LiNbO3-type manganese metastannate
functional: PET-OMat-S (machine-learned potential)
elastic constant C44: 72.24 GPa
Poisson's ratio (Hill average): 0.299
longitudinal speed of sound in a polycrystal: 6.402 km/s
transverse speed of sound in a polycrystal: 3.425 km/s
elastic Debye temperature: 493.3 K

InGa$_2$Sb$_3$ in I$\bar{4}$m2
functional: PBE
remark: doubtful
elastic constant C44: 28.24 GPa
Poisson's ratio (Hill average): 0.277
Vickers hardness (empirical estimate): 3.296 GPa
longitudinal speed of sound in a polycrystal: 3.660 km/s
transverse speed of sound in a polycrystal: 2.032 km/s
elastic Debye temperature: 211.3 K

VMn in Pm$\bar{3}$m
functional: PBEsol
elastic constant C44: 94.62 GPa
Drude plasma energy (mean over directions): 4.918 eV
resistivity times mean free path, ρλ (mean over directions): 12.70 10⁻¹⁶ Ω m²
Poisson's ratio (Hill average): 0.292
longitudinal speed of sound in a polycrystal: 7.528 km/s
transverse speed of sound in a polycrystal: 4.083 km/s

ordered Pd$_2$Ge$_{0.5}$Si$_{0.5}$ in P$\bar{6}$
functional: MACE-MPA-0 (machine-learned potential)
elastic constant C44: 75.72 GPa
Poisson's ratio (Hill average): 0.361
longitudinal speed of sound in a polycrystal: 4.842 km/s
transverse speed of sound in a polycrystal: 2.259 km/s
elastic Debye temperature: 307.4 K

ordered AlSe$_{0.5}$S$_{0.5}$ in P$\bar{3}$m1
functional: CHGNet 0.3.0+D3(BJ) (machine-learned potential)
elastic constant C44: 9.98 GPa
Poisson's ratio (Hill average): 0.360

Ti$_3$Co$_3$Ge$_2$Si in P$\bar{6}$
functional: SevenNet-l3i5 (machine-learned potential)
elastic constant C44: 73.82 GPa
Poisson's ratio (Hill average): 0.338
longitudinal speed of sound in a polycrystal: 5.854 km/s
transverse speed of sound in a polycrystal: 2.895 km/s
elastic Debye temperature: 406.4 K

Ta$_2$NbCN$_2$ in P$\bar{6}$m2
functional: PET-OMat-S (machine-learned potential)
elastic constant C44: 170.8 GPa
Poisson's ratio (Hill average): 0.241
longitudinal speed of sound in a polycrystal: 6.838 km/s
transverse speed of sound in a polycrystal: 3.994 km/s
elastic Debye temperature: 589.5 K

InGa3S4 in P3m1
functional: PET-MAD-S 1.6+D3(BJ) (machine-learned potential)
elastic constant C44: 10.85 GPa
Poisson's ratio (Hill average): 0.261

In2Al5N7 in I-4m2
functional: PET-OMat-S (machine-learned potential)
elastic constant C44: 128.3 GPa
Poisson's ratio (Hill average): 0.265
Vickers hardness (empirical estimate): 14.08 GPa
longitudinal speed of sound in a polycrystal: 7.997 km/s
transverse speed of sound in a polycrystal: 4.520 km/s
elastic Debye temperature: 653.3 K

w-BN in P63mc
functional: PET-MAD-S 1.6 (machine-learned potential)
elastic constant C44: 317.2 GPa
Poisson's ratio (Hill average): 0.115
Vickers hardness (empirical estimate): 56.92 GPa
longitudinal speed of sound in a polycrystal: 15.74 km/s
transverse speed of sound in a polycrystal: 10.38 km/s
elastic Debye temperature: 1873 K
lab value: Knoop hardness 3400 kgf/mm² (wurtzite), longitudinal speed of sound 16000 m/s (wurtzite, orientational average, inelastic X-ray scattering), transverse speed of sound 11450 m/s (wurtzite, orientational average, inelastic X-ray scattering), Debye temperature 1460 K (w-BN (wurtzite)); BN (cubic, F-43m): Poisson's ratio 0.12

delafossite CuInO2 in R-3m
functional: r2SCAN
elastic constant C44: 18.90 GPa
Poisson's ratio (Hill average): 0.371
longitudinal speed of sound in a polycrystal: 5.502 km/s
transverse speed of sound in a polycrystal: 2.492 km/s
elastic Debye temperature: 349.9 K

Ni$_2$CoPd in P$\bar{6}$m2
functional: SevenNet-0 (machine-learned potential)
elastic constant C44: 48.40 GPa
Poisson's ratio (Hill average): 0.358
longitudinal speed of sound in a polycrystal: 5.356 km/s
transverse speed of sound in a polycrystal: 2.518 km/s
elastic Debye temperature: 366.8 K